Computed values

CuAgSbS4 (space group #74), neutral copper-on-antimony antisite (Cu_Sb), 28-atom cell, μi = μi(pure element) / PBEsol / energy of formation: 1.21 eV
gallium iodide GaI2 (space group #5), (100) surface plane, film 12.4 angstroms in thickness / HSE12s / IP: 7.01 eV
SrAuIn intermetallic (space group #62), (010) surface plane, film 7.1 angstroms in thickness / r2SCAN / ⟨dNN⟩: 2.910 Å / distance between the top and bottom atomic planes of the slab: 4.813 Å / minimum interatomic distance: 2.794 Å
Ca2Sr4SSe3Te2 (space group #12) / HSE06 / enthalpy of formation: -2.08 eV atom⁻¹
SnSb2TeSe3 (space group #1) / rev-vdW-DF2 / enthalpy of formation: -0.30 eV atom⁻¹
calcium copper arsenide CaCuAs (space group #157), cobalt-for-copper substitution (Co_Cu), 1 out of 9 / r2SCAN / substitution energy E_sub: 0.44 eV
FrLiZnPo2 (space group I-4m2), (100) surface, 4.6 Å film / HISS / IP: 5.14 eV
KAuCdS2 (space group P2/c), (010) surface, 10.7 Å film / PET-OMat-S (machine-learned potential) / surface formation energy: 0.38 J/m^2
Y2PtAg intermetallic (space group #123), (110) surface plane, film 9.9 angstroms in thickness / HSEsol (remark: doubtful: it includes the strain energy of another functional's geometry) / surface formation energy: 1.11 J/m^2
NbNi2 intermetallic (space group #139), (001) surface plane, film 15.6 angstroms in thickness / LDA (remark: doubtful: the average over energy may be far from the value at the Fermi level itself, and can even change the other way) / near-Fermi-level density of states (DOS, window half-width ≈ 0.2 eV): 0.795 states/eV per atom
Ba6ZnIn3Ge4 (space group C2) / LDA (remark: doubtful: it includes the strain energy of another functional's geometry) / enthalpy of formation: -0.58 eV atom⁻¹
(100) Rb2AsOF5 surface (space group #107), film 8.9 angstroms in thickness / r2SCAN / surface formation energy: 0.19 J/m^2
cobalt zinc germanide Co2ZnGe (space group #123), (110) surface plane, film 8.0 angstroms in thickness / r2SCAN / calculated Eg: 0.00 eV
(110) D03 WTa3 surface (space group #225), film 6.9 angstroms in thickness / MGGAC / calculated Eg: 0.00 eV
Sc4PdZnAl2 intermetallic (space group #166) / PBEsol / near-Fermi-level density of states (DOS, window half-width ≈ 0.4 eV): 0.699 states/eV per atom
Hf6PdCu intermetallic (space group #12) / HSE06 / near-Fermi-level density of states (DOS, window half-width ≈ 0.4 eV): 0.727 states/eV per atom
Zn2SeMoO7 (space group #4) / RS-DDH / calculated widest band gap in the vicinity of the Fermi level: 6.467 eV / calculated highest occupied to lowest unoccupied eigenvalue gap: 6.467 eV
Sr6Cu5AgZn6 intermetallic (space group #174) / r²SCAN+D3(BJ) (remark: doubtful: the cell and its end members may not have kept one structure) / excess enthalpy over a mechanical mixture of P-62m SrAgZn and P-62m SrCuZn: -1.103 meV per atom
SrGe2O5 (space group #2), neutral interstitial hydrogen (H_i), 48-atom cell, μi = μi(pure element) / r²SCAN+rVV10 / energy of formation: 1.78 eV
Ge4Si3 (space group #8), indium-for-germanium substitution (In_Ge) (site 6 of 8), 1 out of 24 / r²SCAN-L (remark: doubtful: it includes the strain energy of another functional's geometry) / substitution energy E_sub: 0.82 eV
tantalum silicide TaSi2 (space group #153), titanium-for-silicon substitution (Ti_Si), 1 out of 18 / r2SCAN / substitution energy E_sub: 0.84 eV
Zr4Cu3 (space group I4/mmm) / LDA / near-Fermi-level density of states (DOS, window half-width ≈ 0.2 eV): 0.642 states/eV per atom
Pd2AuBi4 intermetallic (space group #166), (10-11) surface plane, film 3.9 angstroms in thickness / HISS / electron work function: 4.40 eV
CsCl-type RuTi, manganese-for-titanium substitution (Mn_Ti), with 25% manganese / r2SCAN / unit-cell parameter a: 3.048 Å / doped-site bond distance d_avg, averaged over the 8 nearest neighbours: 2.639 Å / volumetric strain based on volume per atom: -1.791 %
PdAuAl4 intermetallic, (101)-oriented film, t_film ≈ 14 Å, surface ∥ parent {111}_cubic, outermost Al → In / HISS / electron work function: 3.93 eV
InAg2Se2S (space group #9), tin-for-indium substitution (Sn_In), 1 out of 6 / N12 / near-Fermi-level density of states (DOS, window half-width ≈ 0.4 eV): 0.511 states/eV per atom
rock-salt YTe / HSE06 / calculated Eg: 0.00 eV [experiment: band gap = 0 eV (a metal, no gap)]
calcium scandium gold selenide CaScAuSe3 (space group #11), indium-for-calcium substitution (In_Ca), 1 out of 4 / r²SCAN+SOC / substitution energy E_sub: 3.62 eV
ZrHfCSb (space group #164), neutral missing hafnium atom (v_Hf), 32-atom cell, μi = μi(pure element) / HSE06 (remark: doubtful: it includes the strain energy of another functional's geometry) / energy of formation: 3.95 eV
InGaAsSb (space group Pmn21), Ge substituting for Ga, 1 in 8 / r2SCAN / unit-cell parameter a: 4.363 Å / lattice constant b: 8.705 Å / length of lattice vector c: 6.049 Å / doped-site bond distance d_avg, averaged over the 4 nearest neighbours: 2.608 Å / volumetric strain based on volume per atom: 0.731 %
MgZrIrIn intermetallic (space group #216) / HSE06 / calculated smallest direct gap: 1.851 eV
PtSbAs (space group P21/c) / TM (remark: doubtful: it includes the strain energy of another functional's geometry) / enthalpy of formation: -0.44 eV atom⁻¹